Calculated properties

formula	space group	case	theory	result	expt.
InSn4Sb7	P3m1, trigonal	-	r²SCAN+rVV10	modulus of rigidity (G) 26 GPa; modulus of elasticity 66 GPa	-
zinc-blende ZnS	F-43m	temperature: 300	Boltzmann equation in PET-MAD, on a structure that the potential relaxed and DFT didn't	average phonon thermal conductivity at room temperature from Boltzmann transport with an ML potential 44.64 W/(m K); κL along the highest-κL direction (BTE, MLIP, 300 K) 44.64 W/(m K); lowest principal lattice thermal conductivity (LTC) at room temperature from a phonon BTE calculation with a machine learning potential (MLP) 44.64 W/(m K); highest-to-lowest directional ratio of lattice thermal conductivity κl at room temperature obtained by solving the BTE with a machine learning potential (MLP) 1.00; average isotopically pure lattice thermal conductivity at room temperature (BTE, machine-learning potential) 51.23 W/(m K); average fractional linewidth Γ/ω at room temperature from the phonon BTE with an ML potential 1.84 %	thermal conductivity = 26.4 W/(m K) (zincblende, 273 K, natural mineral)